monoclinic ZrSi2 (C2/c), In_{Zr}, 1 in 10 by HSEsol => density of states within about 0.4 eV of the Fermi level 0.245 states/eV per atom
tetragonal MgZr2Ti (P4/mmm), Zr_{Ti}^×, 36-atom cell by r2SCAN+D3(BJ) => density of states within about 0.4 eV of the Fermi level 0.851 states/eV per atom
tetragonal Mg7Au2In (I4/mmm), Mg_{Au}^×, 50-atom cell by DFT-r2SCAN => density of states within about 0.4 eV of the Fermi level 0.364 states/eV per atom
GdRu2Si2 (I4/mmm), Ga substituting for Si, 10% Ga by DFT-HSE06 => density of states within about 0.4 eV of the Fermi level 0.346 states/eV per atom, spin polarisation near the Fermi level -0.76 %, net spin moment of the cell 36.52 μB, largest spin moment on one atom 7.159 μB
rhombohedral HfZrCS (R3m), Va_{Hf}^×, 28-atom cell by DFT-PBEsol => density of states within about 0.4 eV of the Fermi level 0.332 states/eV per atom
monoclinic La2Ir2RuNi (C2/m) by vdW-DF-C09 (remark: doubtful: the average over energy may be far from the value at the Fermi level itself, and can even change the other way) => density of states within about 0.4 eV of the Fermi level 0.858 states/eV per atom
triclinic Sc5TeSe5 (P-1) by DFT-r2SCAN => density of states within about 0.4 eV of the Fermi level 0.474 states/eV per atom
monoclinic La3Pt7Ag2 (C2/m), Va_{Ag}^×, 36-atom cell by DFT-PBEsol => density of states within about 0.4 eV of the Fermi level 0.552 states/eV per atom
rhombohedral PtCu6 (R-3m), Va_{Cu}^× (site 1 of 3), 28-atom cell by DFT-r2SCAN => density of states within about 0.4 eV of the Fermi level 0.307 states/eV per atom
tetragonal ZrMnGa5 (P4/mmm), Ta_{Zr}, 1 in 4 by DFT-r2SCAN => density of states within about 0.4 eV of the Fermi level 0.389 states/eV per atom, spin polarisation near the Fermi level -3.99 %, net spin moment of the cell 9.34 μB, largest spin moment on one atom 2.852 μB
tetragonal ordered Ba0.75Sr0.25RhCoSn2 (I4mm) by HISS => density of states within about 0.4 eV of the Fermi level 0.487 states/eV per atom
trigonal Mg4Rh2Ag3 (P-3m1), Ag_{Rh}^×, 36-atom cell by DFT-PBEsol => density of states within about 0.4 eV of the Fermi level 0.319 states/eV per atom
hexagonal LaPt4Zn6 (P-6m2) by HISS => density of states within about 0.4 eV of the Fermi level 0.296 states/eV per atom
orthorhombic Pd7SnGe2 (Fmmm) by r2SCAN+SOC => density of states within about 0.4 eV of the Fermi level 0.323 states/eV per atom
triclinic Nb3V3Mo6Si4 (P1) by r2SCAN+D3(BJ) => density of states within about 0.4 eV of the Fermi level 0.443 states/eV per atom, energy of mixing from V3Mo3Si2 and Nb3Mo3Si2 in the R32 structure 25.60 meV/atom
triclinic BaIrO5 (P-1) by vdW-DF2 => density of states within about 0.4 eV of the Fermi level 0.600 states/eV per atom